{"formula": "CsLaMnSe3", "sg": "Cmcm", "xc": "r2SCAN", "maximum local magnetic moment [μ_B]": 4.19, "spontaneous magnetization [T]": 0.00, "energy advantage of parallel spin alignment over the best alternative arrangement [meV per magnetic atom]": -39}
{"formula": "CeNi2Si2", "sg": "I4/mmm", "xc": "r2SCAN", "maximum local magnetic moment [μ_B]": 0.51, "spontaneous magnetization [T]": 0.08, "absolute DOS spin polarization at E_F [%]": 6, "energy advantage of parallel spin alignment over the best alternative arrangement [meV per magnetic atom]": 4}
{"formula": "Li5Sr3Cd2", "sg": "Cmmm", "xc": "r2SCAN+rVV10", "remark": "the magnetic order is undecided", "maximum local magnetic moment [μ_B]": 0.07, "spontaneous magnetization [T]": 0.03, "absolute DOS spin polarization at E_F [%]": 15}
{"formula": "CaMn16Cr7O32", "sg": "P1", "xc": "HSE06", "remark": "the magnetic order is undecided", "maximum local magnetic moment [μ_B]": 4.07, "spontaneous magnetization [T]": 0.08, "energy advantage of parallel spin alignment over the best alternative arrangement [meV per magnetic atom]": -39}
{"formula": "La6CoIn2", "sg": "Amm2", "xc": "r2SCAN", "maximum local magnetic moment [μ_B]": 1.38, "spontaneous magnetization [T]": 0.00, "absolute DOS spin polarization at E_F [%]": 0.00, "energy advantage of parallel spin alignment over the best alternative arrangement [meV per magnetic atom]": -51}
{"formula": "fingerite (Cu11V6O26)", "xc": "r2SCAN+U", "maximum local magnetic moment [μ_B]": 0.71, "spontaneous magnetization [T]": 0.00, "energy advantage of parallel spin alignment over the best alternative arrangement [meV per magnetic atom]": -9}
{"formula": "Fe3Ir", "sg": "P63/mmc", "xc": "r2SCAN", "maximum local magnetic moment [μ_B]": 2.92, "spontaneous magnetization [T]": 0.00, "absolute DOS spin polarization at E_F [%]": 0.00, "energy advantage of parallel spin alignment over the best alternative arrangement [meV per magnetic atom]": -4}
{"formula": "SrMn7O12", "sg": "Im-3", "xc": "r2SCAN", "maximum local magnetic moment [μ_B]": 3.37, "spontaneous magnetization [T]": 1.56, "absolute DOS spin polarization at E_F [%]": 100}
{"formula": "Gd16Bi15PO48", "sg": "R3", "xc": "r2SCAN", "remark": "the magnetic order is undecided", "maximum local magnetic moment [μ_B]": 6.85, "spontaneous magnetization [T]": 0.00, "energy advantage of parallel spin alignment over the best alternative arrangement [meV per magnetic atom]": -3}
{"formula": "NaCl-type gadolinium bismuthide", "xc": "r2SCAN", "maximum local magnetic moment [μ_B]": 7.10, "spontaneous magnetization [T]": 0.00, "absolute DOS spin polarization at E_F [%]": 0.00, "energy advantage of parallel spin alignment over the best alternative arrangement [meV per magnetic atom]": -11}
{"formula": "SrCo2(AsO4)2", "sg": "P-1", "xc": "r2SCAN+U", "maximum local magnetic moment [μ_B]": 2.58, "spontaneous magnetization [T]": 0.00, "energy advantage of parallel spin alignment over the best alternative arrangement [meV per magnetic atom]": -5}
{"formula": "HfMoN2", "sg": "P63/mmc", "xc": "HSE06", "maximum local magnetic moment [μ_B]": 0.66, "spontaneous magnetization [T]": 0.27}
{"formula": "NaNiPt2O6", "sg": "C2/m", "xc": "r2SCAN", "remark": "the magnetic order is undecided", "maximum local magnetic moment [μ_B]": 0.90, "spontaneous magnetization [T]": 0.00, "energy advantage of parallel spin alignment over the best alternative arrangement [meV per magnetic atom]": 0.0}
{"formula": "ReCo7Pd24", "sg": "Pm-3m", "xc": "r2SCAN", "maximum local magnetic moment [μ_B]": 2.43, "spontaneous magnetization [T]": 0.59, "absolute DOS spin polarization at E_F [%]": 44, "energy advantage of parallel spin alignment over the best alternative arrangement [meV per magnetic atom]": 6}
{"formula": "barium superoxide", "sg": "P-1", "xc": "HSE06", "maximum local magnetic moment [μ_B]": 0.34, "spontaneous magnetization [T]": 0.00, "energy advantage of parallel spin alignment over the best alternative arrangement [meV per magnetic atom]": -2}
{"formula": "La6IrO12", "sg": "R-3", "xc": "r2SCAN", "maximum local magnetic moment [μ_B]": 1.22, "spontaneous magnetization [T]": 0.00, "energy advantage of parallel spin alignment over the best alternative arrangement [meV per magnetic atom]": -1}